With GGA-PBEsol, we obtain for VMn2Zn (#225) a cell volume per atom of 12 A^3/atom.